{"compound": "amorphous Si3N4 with 4.3×10¹⁴ cm⁻² NH2 and 4.3×10¹⁴ cm⁻² NH", "system": "Mo(CO)6 adsorbed on a full inhibitor layer of trichloro(propyl)silane (bound by Si(nPr)Cl3 + H* → SiC3H7Cl2* + HCl; 2.6 per nm²), less one molecule per cell,, 1.16 nm² cell, gas at 10 Pa", "method": "transition-state theory on rev-vdW-DF2//r²SCAN+rVV10", "remark": "not checked against measurements; one patch of a glass that a learned potential made; the slab has a lower form; with estimated vibrations", "log10 of the fractional coverage of physisorbed or chemisorbed intact molecules in equilibrium with the gas at 250 °C, not counting reactions": -9.1}
{"compound": "TiN(100) (clean surface)", "system": "tetrakis(ethylmethylamido)hafnium adsorbed, 1.16 nm² cell, gas at 10 Pa", "method": "transition-state theory on r²SCAN+rVV10", "remark": "not checked against measurements; crowded by its periodic images", "log10 of the fractional coverage of physisorbed or chemisorbed intact molecules in equilibrium with the gas at 250 °C, not counting reactions": 0.0}
{"compound": "bare TiC(100)", "system": "(dimethylamino)trimethylsilane adsorbed, 1.21 nm² cell, gas at 10 Pa", "method": "transition-state theory on r²SCAN+rVV10", "remark": "not checked against measurements", "log10 of the fractional coverage of physisorbed or chemisorbed intact molecules in equilibrium with the gas at 250 °C, not counting reactions": -5.3}
{"compound": "amorphous TiO2 with 4.1 OH per nm²", "system": "bis(ethylcyclopentadienyl)ruthenium adsorbed on a full inhibitor layer of bis(dimethylamino)dimethylsilane (bound by SiMe2(NMe2)2 + H* → SiC4H12N* + C2H7N; 2.0 per nm²), less one molecule per cell,, 1.46 nm² cell, gas at 10 Pa", "method": "transition-state theory on optB88-vdW//r²SCAN+rVV10", "remark": "not checked against measurements; one patch of a glass that a learned potential made; with estimated vibrations", "log10 of the fractional coverage of physisorbed or chemisorbed intact molecules in equilibrium with the gas at 250 °C, not counting reactions": -3.0}
{"compound": "methylated a-SiO2 slab modeling SiOCH, bearing 2.8 Si-CH3 groups and 1.4 OH groups per nm²", "system": "bis(ethylcyclopentadienyl)ruthenium adsorbed on a full inhibitor layer of tris(dimethylamino)(methyl)silane (bound by SiMe(NMe2)3 + H* → SiC5H15N2* + C2H7N; 0.7 per nm²), 1.45 nm² cell, gas at 10 Pa", "method": "transition-state theory on ωB97M-V//r²SCAN+rVV10", "remark": "not checked against measurements; one patch of a glass that a learned potential made; the slab may have a lower form; with estimated vibrations", "log10 of the fractional coverage of physisorbed or chemisorbed intact molecules in equilibrium with the gas at 250 °C, not counting reactions": -7.4}
{"compound": "Co (0001), bare", "system": "bis(ethylcyclopentadienyl)ruthenium adsorbed on a full inhibitor layer of aniline (bound by aniline → C6H6N* + ½ H2; 2.0 per nm²), 1.47 nm² cell, gas at 10 Pa", "method": "transition-state theory on optB88-vdW//r²SCAN+rVV10", "remark": "not checked against measurements; the inhibitors move aside, over an unknown barrier; with estimated vibrations", "log10 of the fractional coverage of physisorbed or chemisorbed intact molecules in equilibrium with the gas at 250 °C, not counting reactions": -2.8}
{"compound": "bare Ru(0001)", "system": "bis(ethylcyclopentadienyl)ruthenium adsorbed on a full inhibitor layer of 2,2,6,6-tetramethyl-3,5-heptanedione (enol) (bound by Hthd → C11H19O2* + ½ H2; 1.9 per nm²), less one molecule per cell,, 1.57 nm² cell, gas at 10 Pa", "method": "transition-state theory on optB88-vdW//r²SCAN+rVV10", "remark": "not checked against measurements; the inhibitors move aside, over an unknown barrier; with estimated vibrations", "log10 of the fractional coverage of physisorbed or chemisorbed intact molecules in equilibrium with the gas at 250 °C, not counting reactions": -0.2}
{"compound": "W (110), bare", "system": "tricarbonyl(trimethylenemethane)ruthenium adsorbed on a full inhibitor layer of 3-hexyne (bound by hexyne → C6H9* + ½ H2; 3.4 per nm²), less one molecule per cell,, 1.48 nm² cell, gas at 10 Pa", "method": "transition-state theory on optB88-vdW//r²SCAN+rVV10", "remark": "not checked against measurements; with estimated vibrations", "log10 of the fractional coverage of physisorbed or chemisorbed intact molecules in equilibrium with the gas at 250 °C, not counting reactions": -5.9}
{"compound": "Cu (111), bare", "system": "tetrakis(dimethylamido)hafnium adsorbed on a full inhibitor layer of (dimethylamino)dimethyl(octyl)silane (bound by SiMe2(nOct)(NMe2) → SiC12H28N* + ½ H2; 1.3 per nm²), 1.48 nm² cell, gas at 10 Pa", "method": "transition-state theory on optB88-vdW//r²SCAN+rVV10", "remark": "not checked against measurements; with estimated vibrations", "log10 of the fractional coverage of physisorbed or chemisorbed intact molecules in equilibrium with the gas at 250 °C, not counting reactions": -6.5}
{"compound": "amorphous WO3 slab with a surface OH density of 4.1 per nm², modeling the native oxide on tungsten", "system": "butylphosphonic acid adsorbed, 1.46 nm² cell, gas at 10 Pa", "method": "transition-state theory on r²SCAN+rVV10", "remark": "not checked against measurements; one patch of a glass that a learned potential made", "log10 of the fractional coverage of physisorbed or chemisorbed intact molecules in equilibrium with the gas at 250 °C, not counting reactions": -0.2}
{"compound": "Mo (110), bare", "system": "triethylaluminium adsorbed on a full inhibitor layer of aniline (bound by aniline → C6H6N* + ½ H2; 2.6 per nm²), 1.54 nm² cell, gas at 10 Pa", "method": "transition-state theory on r²SCAN+rVV10", "remark": "not checked against measurements; with estimated vibrations", "log10 of the fractional coverage of physisorbed or chemisorbed intact molecules in equilibrium with the gas at 250 °C, not counting reactions": -4.1}
{"compound": "amorphous HfO2 with 6.7 OH per nm²", "system": "(cyclopentadienyl)tris(dimethylamido)hafnium adsorbed on a full inhibitor layer of ethanol (bound by EtOH + OH* → C2H5O* + H2O; 5.9 per nm²), less one molecule per cell,, 1.19 nm² cell, gas at 10 Pa", "method": "transition-state theory on ωB97M-V//r²SCAN+rVV10", "remark": "not checked against measurements; one patch of a glass that a learned potential made; with estimated vibrations", "log10 of the fractional coverage of physisorbed or chemisorbed intact molecules in equilibrium with the gas at 250 °C, not counting reactions": -5.8}
{"compound": "(3 NH2 + 1 NH3) per 4 top Al atoms on AlN(0001)", "system": "bis(dimethylamino)dimethylsilane adsorbed, 1.00 nm² cell, gas at 10 Pa", "method": "transition-state theory on rev-vdW-DF2//r²SCAN+rVV10", "remark": "not checked against measurements; the polar slab has an unscreened field", "log10 of the fractional coverage of physisorbed or chemisorbed intact molecules in equilibrium with the gas at 250 °C, not counting reactions": -9.5}
{"compound": "Cu2O(100) with 5.6×10¹⁴ cm⁻² bridging OH (copper native oxide model)", "system": "bis(ethylcyclopentadienyl)ruthenium adsorbed on a full inhibitor layer of butanethiol (bound by BuSH + OH* → C4H9S* + H2O; 5.6 per nm²), less one molecule per cell,, 1.43 nm² cell, gas at 10 Pa", "method": "transition-state theory on r²SCAN+rVV10", "remark": "not checked against measurements; with estimated vibrations", "log10 of the fractional coverage of physisorbed or chemisorbed intact molecules in equilibrium with the gas at 250 °C, not counting reactions": -8.3}
{"compound": "amorphous Al2O3 with 7.2 OH per nm², carrying the product of Mo(cht)(CO)3 → Mo(cht)(CO)2* + CO", "system": "H2 adsorbed, 1.11 nm² cell, gas at 10 Pa", "method": "transition-state theory on optB88-vdW//r²SCAN+rVV10", "remark": "not checked against measurements; one patch of a glass that a learned potential made; the slab has a lower form", "log10 of the fractional coverage of physisorbed or chemisorbed intact molecules in equilibrium with the gas at 250 °C, not counting reactions": -7.4}
{"compound": "H-capped silicon (100)-(2×1) surface, one H on each atom of the dimers", "system": "TiBr4 adsorbed, 1.18 nm² cell, gas at 10 Pa", "method": "transition-state theory on rev-vdW-DF2//r²SCAN+rVV10", "remark": "not checked against measurements", "log10 of the fractional coverage of physisorbed or chemisorbed intact molecules in equilibrium with the gas at 250 °C, not counting reactions": -10.0}
{"compound": "Pt (111), bare", "system": "pyridine adsorbed, 1.07 nm² cell, gas at 10 Pa", "method": "transition-state theory on rev-vdW-DF2//r²SCAN+rVV10", "remark": "this method missed its lab check on desorption; its electronic state is in doubt", "log10 of the fractional coverage of physisorbed or chemisorbed intact molecules in equilibrium with the gas at 250 °C, not counting reactions": -0.2}
{"compound": "native oxide of Co metal (wurtzite CoO(0001) model, 5.7 bridging OH groups per nm²)", "system": "3-hexyne adsorbed, 1.40 nm² cell, gas at 10 Pa", "method": "transition-state theory on optB88-vdW//r²SCAN+rVV10", "remark": "not checked against measurements; this method nearly closes the oxide's gap", "log10 of the fractional coverage of physisorbed or chemisorbed intact molecules in equilibrium with the gas at 250 °C, not counting reactions": -6.1}
{"compound": "(0001)-oriented hexagonal La2O3 with a hydroxyl-terminated surface carrying 10.0 OH sites per nm²", "system": "butanethiol adsorbed, 1.20 nm² cell, gas at 10 Pa", "method": "transition-state theory on optB88-vdW//r²SCAN+rVV10", "remark": "not checked against measurements; includes a rearrangement of the surface; the slab has a lower form; the surface has many forms, and lower ones may exist", "log10 of the fractional coverage of physisorbed or chemisorbed intact molecules in equilibrium with the gas at 250 °C, not counting reactions": -5.7}